Calculations on AlTi4Sb (space group C2/m) with r2SCAN yield a ρλ figure of merit along the worst transport axis of 37.9 ×10⁻¹⁶ Ω m² and a transport spin polarization Pt of 3 %.